| Crystal | Space group | System | Theory | Remark | Result |
|---|---|---|---|---|---|
| stannite copper zinc germanium selenide | I-42m, no. 121 | substitutional In on the Zn site, 1 out of 4 | PBEsol | - | calculated gap between the highest occupied and lowest unoccupied levels 0.000 eV |
| δ-gallium selenide | - | substitutional Pb on the Ga site (site 2 of 4), 1 out of 24 | LDA | - | calculated gap between the highest occupied and lowest unoccupied levels 0.000 eV |
| AgSe2O5 | P-1, no. 2 | substitutional Cd on the Ag site, 1 out of 4 | rVV10 | - | calculated gap between the highest occupied and lowest unoccupied levels 0.043 eV |
| ordered In0.25Ga0.75Sb | Pm, no. 6 | substitutional Si on the Ga site (site 2 of 3), 1 out of 12 | r2SCAN | - | calculated gap between the highest occupied and lowest unoccupied levels 0.000 eV |
| AlGa2In3As6 | P2, no. 3 | substitutional Pb on the In site (site 2 of 2), 1 out of 6 | r2SCAN+rVV10+SOC | - | calculated gap between the highest occupied and lowest unoccupied levels 0.000 eV |
| ordered Mg0.25Cd0.25Zn0.5O | I-4, no. 82 | substitutional As on the O site, 1 out of 16 | HSE06 | - | calculated gap between the highest occupied and lowest unoccupied levels 0.000 eV |
| Cd4Zn3S5Te2 | R3m | neutral S vacancy (site 1 of 5), 42-atom cell | r2SCAN+D4 | - | calculated gap between the highest occupied and lowest unoccupied levels 0.053 eV |
| MoNi3 | Pm-3n | neutral Ni vacancy, 32-atom cell | TM | - | calculated gap between the highest occupied and lowest unoccupied levels 0.000 eV |
| SrHOBr | C2/m, no. 12 | substitutional N on the O site, 1 out of 8 | HSE06 | - | calculated gap between the highest occupied and lowest unoccupied levels 2.716 eV; net spin magnetisation per cell 1 μ_B; maximum spin magnetic moment on a single atom 0.279 μ_B |
| magnesium metavanadate | C2/m, no. 12 | substitutional Zn on the vanadium site, 1 out of 6 | LDA+U | - | calculated gap between the highest occupied and lowest unoccupied levels 0.000 eV |
| MoSTe | P3m1, no. 156 | neutral interstitial H, supercell size: 36 atoms | HSE06 | - | calculated gap between the highest occupied and lowest unoccupied levels 0.000 eV; net spin magnetisation per cell 1 μ_B; maximum spin magnetic moment on a single atom 0.579 μ_B |
| AgV2O6 | P-1, no. 2 | - | r2SCAN0 | - | calculated gap between the highest occupied and lowest unoccupied levels 3.030 eV; maximum spin magnetic moment on a single atom 0.590 μ_B |
| AsTe2 | C2/m, no. 12 | - | HSE06 | - | calculated gap between the highest occupied and lowest unoccupied levels 0.000 eV |
| Ba2CuBiO6 | I4/mmm | - | HSEsol | - | calculated gap between the highest occupied and lowest unoccupied levels 0.000 eV |
| Ag2Te3Mo3O16 | C2, no. 5 | neutral Te self-interstitial, supercell size: 24 atoms | HSE06 | - | calculated gap between the highest occupied and lowest unoccupied levels 1.036 eV; net spin magnetisation per cell 4 μ_B |
| ordered In0.5Ga0.5Se | P-6m2, no. 187 | substitutional Sn on the Ga site (next to 1 In and 3 Se), 1 out of 12 | GAM | - | calculated gap between the highest occupied and lowest unoccupied levels 0.000 eV |
| InSb | P3m1 | - | rVV10 | - | calculated gap between the highest occupied and lowest unoccupied levels 0.000 eV |
| MnCsO6At | P312, no. 149 | neutral interstitial Li, supercell size: 27 atoms | HSE06 | - | calculated gap between the highest occupied and lowest unoccupied levels 0.000 eV; net spin magnetisation per cell 8 μ_B; maximum spin magnetic moment on a single atom 2.877 μ_B |
| Cu2CdSnTe4 | I-42m | Ge substituting for Cd, 1 in 4 | SOGGA | - | calculated gap between the highest occupied and lowest unoccupied levels 0.000 eV |
| Zn2Hg4Se3Te3 | Pm, no. 6 | substitutional Bi on the Te site (next to 4 Hg), 1 out of 6 | r2SCAN0 | - | calculated gap between the highest occupied and lowest unoccupied levels 0.000 eV |
| Sn5Ge2Si5 | P1, no. 1 | - | HSE06 | - | calculated gap between the highest occupied and lowest unoccupied levels 0.023 eV |
| Zn2Cd4S3Te3 | P3m1, no. 156 | substitutional Hg on the Cd site (site 2 of 4), 1 out of 12 | LDA | - | calculated gap between the highest occupied and lowest unoccupied levels 0.000 eV |
| In4Ga3P2As5 | R3m | neutral P interstitial, 42-atom cell | SCAN+rVV10 | - | calculated gap between the highest occupied and lowest unoccupied levels 0.000 eV |
| 6H-SiC | P63mc | S substituting for C (site 1 of 3), 1 in 24 | HSE06 | - | calculated gap between the highest occupied and lowest unoccupied levels 0.779 eV |
| SnCdAg2Se4 | Pm, no. 6 | - | PBEsol | - | calculated gap between the highest occupied and lowest unoccupied levels 0.000 eV |
| Mn2CoAl | F-43m | Li substituting for Co, 1 in 8 | HSE06 | doubtful: the moment doesn't fit the electron count, so bands are partly filled on this k-mesh | calculated gap between the highest occupied and lowest unoccupied levels 0.000 eV; net spin magnetisation per cell 66.77 μ_B; maximum spin magnetic moment on a single atom 3.853 μ_B |
| AlV2F9 | P-3m1, no. 164 | - | HSE06 | - | calculated gap between the highest occupied and lowest unoccupied levels 2.920 eV; maximum spin magnetic moment on a single atom 1.658 μ_B |
| ordered SnS1.5Se0.25Te0.25 | Cm, no. 8 | substitutional Sb on the Sn site (next to 5 S and 1 Te), 1 out of 8 | r2SCAN | - | calculated gap between the highest occupied and lowest unoccupied levels 0.000 eV |
| Zn2Sn2AsSb3 | C2 | Pb substituting for Sn, 1 in 8 | r2SCAN | - | calculated gap between the highest occupied and lowest unoccupied levels 0.000 eV |
| Cu3V2O8 | P21/c | Mn substituting for Cu (site 1 of 2), 1 in 6 | PBE0-1/3 | not the ground state | calculated gap between the highest occupied and lowest unoccupied levels 0.000 eV; net spin magnetisation per cell 8 μ_B; maximum spin magnetic moment on a single atom 3.784 μ_B |
| Ga6AlAsSb6 | Imm2 | neutral Al-on-Sb antisite (site 2 of 3), 28-atom cell | LDA | - | calculated gap between the highest occupied and lowest unoccupied levels 0.000 eV |
| BiRh2La5 | Fmmm, no. 69 | substitutional Pb on the Bi site, 1 out of 4 | r2SCAN+rVV10 | - | calculated gap between the highest occupied and lowest unoccupied levels 0.000 eV |